DFT results

According to r²SCAN+rVV10, aniline adsorbed on low-cristobalite SiO₂(101) carrying 4.9 surface-bound OCH₃ species per nm² (1.63 nm² cell) (remark: not checked against measurements) has an E_ads of the molecule (negative = bound) of -0.64 eV.